First-principles data

At the hybrid DFT (HSE06) level, lanthanum on the hafnium site complexed with the fluorine interstitial in baddeleyite-type hafnium oxide (remark: the host may rearrange around La_Hf–F_i(+1); a lower state of La_Hf–F_i(+1) may be missing; shallow levels aren't counted) shows a highest thermodynamically stable charge state of 1 e.